Compound  Space group  Functional  net magnetic moment μ [Bohr magnetons per atom]
hexagonal cesium lithium telluride (CsLiTe)  P6₃/mmc, #194  DFT-HSE06  0.00